According to DFT-r2SCAN, SrIn2Se4 (I422) has a direction-averaged optical dielectric constant of 6.016, a long-wavelength index of refraction (isotropic average) of 2.453 and a refractive index difference ne − no of 0.351. According to N12, the strontium scandium bismuth oxide Sr2ScBiO6 (No. 148) has a direction-averaged optical dielectric constant of 4.735, a long-wavelength index of refraction (isotropic average) of 2.176 and a refractive index difference ne − no of -0.019. At the r2SCAN+D3(BJ)-ATM level, the strontium zinc fluoride SrZn2F6 (No. 162) (-2% uniaxial strain parallel to [1-100]) shows a direction-averaged optical dielectric constant of 2.184 and a long-wavelength index of refraction (isotropic average) of 1.478. According to DFT-PBEsol, BaAcO2I (No. 107) has a direction-averaged optical dielectric constant of 4.415, a long-wavelength index of refraction (isotropic average) of 2.101 and a refractive index difference ne − no of -0.116.